First-principles data

BC2N in P2221, -1.6% biaxial strain in the (010) plane
functional: rev-vdW-DF2
remark: doubtful: it includes the strain energy of another functional's geometry
energy relative to the unstrained structure: 15.23 meV/atom

GaP in #166, under biaxial strain of +1.2% in the (0001) plane
functional: GFN1-xTB (tight binding)
energy relative to the unstrained structure: 2.331 meV/atom
half-trace of the in-plane stress tensor (compression negative): 1.245 GPa

BN, sheet, +1.2% uniaxial strain along a shortest lattice vector
functional: DFT-LDA
energy relative to the unstrained structure: 3.062 meV/atom
uniaxial stress (tension positive): 3.323 N/m

MgCd4O5 in #186, under +1.2% shear between [11-20] and [0001]
functional: PET-MAD-S 1.6 (machine-learned potential)
energy relative to the unstrained structure: 0.117 meV/atom
shearing stress (τ): 0.203 GPa

MgZnO2 in #166, uniaxial [11-20] strain of +3%, laterally clamped
functional: PET-OMat-S (machine-learned potential)
energy relative to the unstrained structure: 7.370 meV/atom
longitudinal stress in uniaxial tension (+) or compression (−): 7.783 GPa

InGa3O6 in #146, under biaxial strain of -1% in the (0001) plane
functional: DFT (PBEsol)
energy relative to the unstrained structure: 3.083 meV/atom
half-trace of the in-plane stress tensor (compression negative): -4.386 GPa

fcc Sn, uniaxial strain ∥ [111]: +2.4%
functional: GFN1-xTB (tight binding)
energy relative to the unstrained structure: 11.02 meV/atom
longitudinal stress in uniaxial tension (+) or compression (−): 7.001 GPa

MgI2O6 in P3, +1.6% biaxial strain in the (0001) plane, other dimensions held
functional: PET-OMAD-S+D3(BJ) (machine-learned potential)
remark: doubtful: it relaxed to a cell whose proportions differ from the given one's by over 8%
energy relative to the unstrained structure: 3.745 meV/atom
half-trace of the in-plane stress tensor (compression negative): 2.836 GPa

Nb2CN in #166, -2.25% (0001) biaxial strain, out-of-plane dimension fixed
functional: DFT (PBEsol)
remark: doubtful
energy relative to the unstrained structure: 27.05 meV/atom

KNaTiO3 in C2/c, -1.5% uniaxial strain along [010]
functional: DFT (PBEsol)
energy relative to the unstrained structure: 1.011 meV/atom
longitudinal stress in uniaxial tension (+) or compression (−): -1.362 GPa

ScBN2 in #8, under biaxial strain of +1.6% in the (100) plane
functional: MACE-MPA-0 (machine-learned potential)
energy relative to the unstrained structure: 7.197 meV/atom
half-trace of the in-plane stress tensor (compression negative): 5.928 GPa

GeSi5N8 in #6, uniaxial strain ∥ [001]: -2.25%
functional: GFN1-xTB (tight binding)
energy relative to the unstrained structure: 3.992 meV/atom
longitudinal stress in uniaxial tension (+) or compression (−): -4.816 GPa

rutile (TiO2), uniaxial strain ∥ [100]: -2%
functional: GFN1-xTB (tight binding)
energy relative to the unstrained structure: 1.591 meV/atom
longitudinal stress in uniaxial tension (+) or compression (−): -2.737 GPa

Hf3Mo3Sn2 in #155, +2.4% (11-20) biaxial strain, out-of-plane dimension fixed
functional: SevenNet-l3i5 (machine-learned potential)
energy relative to the unstrained structure: 20.89 meV/atom
half-trace of the in-plane stress tensor (compression negative): 7.069 GPa

Ba2TaSnO6 in #123, under biaxial strain of +3% in the (001) plane
functional: SevenNet-0 (machine-learned potential)
energy relative to the unstrained structure: 22.52 meV/atom
half-trace of the in-plane stress tensor (compression negative): 7.894 GPa

GeSi2O6 in #5, under biaxial strain of +2% in the (001) plane
functional: DFT (PBEsol)
energy relative to the unstrained structure: 1.974 meV/atom
half-trace of the in-plane stress tensor (compression negative): 1.418 GPa

W2S3Se in #25, uniaxial [001] strain of +2%, laterally clamped
functional: GFN1-xTB (tight binding)
energy relative to the unstrained structure: 4.139 meV/atom
longitudinal stress in uniaxial tension (+) or compression (−): 3.698 GPa

Ge5Si7 in #8, under biaxial strain of -0.5% in the (001) plane
functional: MACE-MPA-0 (machine-learned potential)
energy relative to the unstrained structure: 0.435 meV/atom
half-trace of the in-plane stress tensor (compression negative): -0.649 GPa

HfTiSi4 in #38, uniaxial strain ∥ [100]: -1%
functional: MACE-MPA-0 (machine-learned potential)
energy relative to the unstrained structure: 1.278 meV/atom
longitudinal stress in uniaxial tension (+) or compression (−): -2.685 GPa

AlCl3 in #12, under biaxial strain of +1% in the (001) plane
functional: PBE+D3(BJ)
energy relative to the unstrained structure: 0.940 meV/atom
half-trace of the in-plane stress tensor (compression negative): 0.924 GPa

MnZnS2 in Cm, +1.5% biaxial strain in the (010) plane
functional: PET-OMat-S (machine-learned potential)
energy relative to the unstrained structure: 3.126 meV/atom
half-trace of the in-plane stress tensor (compression negative): 1.590 GPa

GeSi5 in Pmma, -2.4% uniaxial strain along [010], other dimensions held
functional: DFT (PBEsol)
energy relative to the unstrained structure: 6.856 meV/atom
longitudinal stress in uniaxial tension (+) or compression (−): -4.505 GPa

PtNi5Si3 in Amm2, +1.2% biaxial strain in the (001) plane
functional: PET-OMat-S (machine-learned potential)
remark: doubtful: it relaxed to a cell whose proportions differ from the given one's by over 8%
energy relative to the unstrained structure: 2.408 meV/atom
half-trace of the in-plane stress tensor (compression negative): 2.600 GPa

Sc3Al2N5 in #12, under biaxial strain of -1.5% in the (100) plane
functional: DFT (PBEsol)
energy relative to the unstrained structure: 7.442 meV/atom
half-trace of the in-plane stress tensor (compression negative): -7.800 GPa